Task: estimate the r2SCAN result for Co1 Cu1 H6 K2 in No. 225.
Answer: formation energy -0.1 eV/atom

Q: What does r2SCAN give for TaO2F in P3121?
A: The volume is 15 Å³/atom.